Simulation summary

When TiF4 adsorbed on bare W(110) (coverage 0.88 per nm², intact) is calculated with rev-vdW-DF2, the shortest adsorbate–surface Ti–W distance is 2.64 angstrom.